DFT results

Within PBEsol, the band of the Si-O stretch of O bonded to Si and Zr (mixed with the Zr-O stretch of O bonded to Si and Zr; one mode per cell) at the reacting site after the step O-SiMe3* + ZrCl4 → O-ZrCl3* + SiMe3Cl (earlier: SiMe3(NMe2) binds at O-H and loses NMe2 as HNMe2) on (101) surface of α-cristobalite SiO2 with 4.9 Q³ silanols/nm² (slab model with a cell area of 1.6 nm²) (remark: the product may have lower forms) is found to have an average length of the stretching bonds of 1.633 angstrom.